Calculated properties

Q: What does transition-state theory with Eckart tunneling on ωB97M-V//ωB97X-D3(BJ) give for the gas-phase protolysis Pt(acac)2 + H2O2 → Pt(acac)(OOH) + Hacac (Hacac: acetylacetone (enol), acac: acetylacetonate) (remark: this method missed its lab check on rates; in ωB97M-V at 300 °C it's limited by the products' separation, so only an upper bound; part of the path wasn't followed, so the barrier may be higher; a far lower saddle may exist; a second search found a slower path, over a saddle)?
A: The log10 of the reaction probability per collision (100 °C, high-pressure limit) is -15.9, the log10 of the reaction probability per collision (200 °C, high-pressure limit) is -12.0, the log10 of the reaction probability per collision (300 °C, high-pressure limit) is -9.6 and the log10 of the reaction probability per collision (400 °C, high-pressure limit) is -8.1.